{"compound": "WO3", "space_group": "P-421m", "system": "(100) surface, ending in half a plane of O over half a plane of O and W, from the bulk band edges", "method": "r2SCAN", "E_vac − E_VBM [eV]": 7.85}
{"compound": "ZnBeSe2", "space_group": "Pna21", "system": "(110) surface, ending in Se over Be, from the bulk band edges", "method": "HSE06", "E_vac − E_VBM [eV]": 6.33}
{"compound": "AgCd2AlSe4 (0 0 1)", "space_group": "I-42m, No. 121", "system": "top layer half a layer of Cd, then 2 Se, from the bulk band edges", "method": "r2SCAN+rVV10", "E_vac − E_VBM [eV]": 5.69}
{"compound": "FeTe", "space_group": "Cmme", "system": "(001) surface, ending in Te over 2 Fe, from the bulk band edges", "method": "r2SCAN+rVV10", "E_vac − E_VBM [eV]": 4.57}